DFT (PBEsol) predicts that Hf2TiNbGe2 (P42/mmc) has an electron-phonon-coupling-weighted log-average phonon energy of 17.1 meV, a London magnetic penetration depth of the defect-free crystal of 61 nm, a coherence length ξ of the defect-free superconductor of 453 nm, a relative width of the superconducting gap distribution on the Fermi surface of 90 % and a λ⟨ω²⟩ of 221 meV².